DFT results

- monoclinic Ga5P2As2Sb in Cm, -3% biaxial strain in the (001) plane: GGA-PBEsol longest As bond length in the first coordination shell 2.445 angstrom, ε_zz (z normal to the (001) plane) 2.260 %